Compound  System  Functional  Remark  Result
dangling bond on a Si atom with two Si-Ge bonds and one Si-Si bond near the interface of a HfO2/SiO2 gate stack on Si0.75Ge0.25(001) pseudomorphically strained to Si  lower Si0.75Ge0.25 (001) face against SiO2, interface 4, 0.6 Å into Si0.75Ge0.25  HSE06  one site in one model; this method failed its lab check on Si and SiC  thermodynamic charge transition level ε(0/-1) referenced to the Si0.75Ge0.25 valence band maximum 0.49 eV
interstitial hydrogen near the SiO2-on-Si0.75Ge0.25(001) interface, Si0.75Ge0.25 strained to Si  depth of 2.0 Å in amorphous SiO2 from interface 2, 1 O neighbor(s) in charge state +1, 1 H neighbor(s) in charge state -1  r2SCAN  one site in one model; a metastable level in HSE06; the defect moves or rebonds away from this site; the same calculation in HSE06 missed its lab check  thermodynamic charge transition level ε(+1/0) referenced to the Si0.75Ge0.25 valence band maximum 0.29 eV